DFT results

1. Ca2In [I4/mmm]: r2SCAN ΔEf -0.40 eV per atom